Simulation summary

compound	case	functional	remark	⁶⁷Zn NQCC (C_Q) [MHz]	quadrupole asymmetry parameter η
a-InGaZnO₄	Zn atom (bonded to 5 O at 1.94 to 2.16 Å), pristine, quenched model 2	r2SCAN meta-GGA	such values missed their lab check; a learned potential made the glass	-20.0	0.76